Calculated properties

gaseous Ta(SiH3)Cl4, name: tetrachloro(silyl)tantalum by G0W0@ωB97X-D3(BJ)//ωB97X-D3(BJ) (remark: not checked against measurements) => binding energy of occupied level 1, counted from the highest, with levels of like energy grouped 9.7 eV, binding energy of occupied level 2, counted from the highest, with levels of like energy grouped 11.6 eV, binding energy of occupied level 3, counted from the highest, with levels of like energy grouped 11.9 eV, binding energy of occupied level 4, counted from the highest, with levels of like energy grouped 12.4 eV, binding energy of occupied level 5, counted from the highest, with levels of like energy grouped 12.5 eV, binding energy of occupied level 6, counted from the highest, with levels of like energy grouped 13.1 eV
gaseous AlH(iPr), name: hydrido(isopropyl)aluminium by G0W0@ωB97X-D3(BJ)//ωB97X-D3(BJ) (remark: not checked against measurements) => binding energy of occupied level 1, counted from the highest, with levels of like energy grouped 7.5 eV, binding energy of occupied level 2, counted from the highest, with levels of like energy grouped 9.5 eV, binding energy of occupied level 3, counted from the highest, with levels of like energy grouped 10.0 eV, binding energy of occupied level 4, counted from the highest, with levels of like energy grouped 12.2 eV, binding energy of occupied level 5, counted from the highest, with levels of like energy grouped 12.2 eV, binding energy of occupied level 6, counted from the highest, with levels of like energy grouped 12.4 eV